Computed values

[r2SCAN+rVV10] P-doped Cu(111)/bilayer graphene coincidence interface, most stable site, one solute atom per 0.66 nm², matched at 12:13 surface cells, rotated by 16.1°, graphene strained by -1.5% and -1.5% (remark: an idealized interface, with no sites tried inside the graphene): distance from the P solute to the nearest Cu atom = 2.49 Å, distance from the P solute to the nearest C atom = 3.35 Å, Bader partial charge of the P impurity atom = -0.60 e, Hirshfeld-partitioned magnetic moment of solute P = 0.00 μ_B, Voronoi volume V_V of solute P = 14.1 Å3